Formula  Space group  Case  Theory  Remark  Result
hydroxylated m-HfO₂(-111) (2.3 terminal OH and 2.3 μ-OH per nm²)  -  band of the C-C stretch of CH bonded to two C and Hf (the lower in wavenumber of 2 such; 2 modes per cell) at the reacting site after the step O-H* + HfCp2Cl2 → O-Hf(C5H5)2Cl* + HCl, lateral cell size 1.3 nm²  r2SCAN+rVV10  such values missed their lab check in r2SCAN+rVV10; the product may have lower forms  intensity-weighted band center in the harmonic approximation 1151 cm⁻¹; harmonic wavenumber after deuteration (H → D) 1091 cm⁻¹
α-alumina  R-3c, no. 167  aluminum-site gallium next to aluminum-site gallium (Ga_Al–Ga_Al), charge +1, spin 1/2, about C1 symmetry, nucleus: O with 2 Al at 1.86 to 1.91 Å and 1 Ga at 2.15 Å, with the most spin  PBEsol on HSE06 geometries  -  a_iso(¹⁷O) -23.4 MHz; ¹⁷O anisotropic HFCC A_aniso (A∥ = A_iso + 2A_aniso) -68.6 MHz; oxygen-17 quadrupole coupling constant (QCC) -6.82 MHz; atomic spin population (Voronoi partitioning) 0.444 electrons